Simulation summary

According to DFT (PBEsol), MnFe2Al3 [P4/mmm] has a density of states within about 0.2 eV of the Fermi level of 0.922 states/eV per atom, a spin polarisation near the Fermi level of -68.45 %, a shear modulus (Hill average) of 99.66 GPa, a Young's modulus (Hill average) of 251.4 GPa, an elastic constant C11 of 257.6 GPa and an elastic constant C12 of 132.0 GPa.

According to r2SCAN meta-GGA, a lead atom occupying an aluminum lattice site (next to 6 Al, 4 Cu and 4 Rh) in RhCu$_{2}$Al$_{3}$ [P4/mmm, #123] (1 out of 12) has a density of states within about 0.4 eV of the Fermi level of 0.337 states/eV per atom.